## tetragonal O₆TiV₂ (space group P4₂/m)
r2SCAN+U results
G-modulus: 104 GPa
Young's modulus of elasticity: 268 GPa

## hexagonal Si₈C₈H₃ (space group P6₃)
r2SCAN results
G-modulus: 128 GPa
Young's modulus of elasticity: 299 GPa